## tetragonal RbAuF$_4$ in P4/mmm, #123, at a pressure of 5 GPa
HSE results
density of states within about 0.2 eV of the Fermi level: 0.091 states/eV per atom

## monoclinic FeRu$_2$Co$_2$Pt$_4$ in Cm, #8
r²SCAN results
net moment: 1.18 μB per atom

## rhombohedral AuIn$_2$Bi in R3m, #160, keeping the AgIn$_2$Bi lattice
GGA-PBEsol results
density of states within about 0.2 eV of the Fermi level: 0.405 states/eV per atom
mean Fermi velocity: 9.286 10⁵ m/s

## tetragonal Cs$_2$InCl$_5$ in P4/mmm, #123, [100] axis strained uniaxially by +1%
HSE results
theoretical band gap: 4.40 eV

## cubic ordered Mg$_{0.25}$Zn$_{0.75}$Se in P$\bar{4}$3m, #215
r²SCAN results
bulk modulus: 61 GPa

## orthorhombic BaSr$_2$FeO$_5$ in Immm, #71, ferromagnetic
r²SCAN results
remark: doubtful: the k-mesh, or the interpolation on it, may be too coarse
net moment: 0.31 μB per atom

## hexagonal Pd$_2$NCl in P$\bar{6}$m2, #187
r²SCAN results
density of states within about 0.4 eV of the Fermi level: 0.834 states/eV per atom

## trigonal Zn$_4$TaNbO$_9$ in P3c1, #158
HSE results
theoretical band gap: 4.49 eV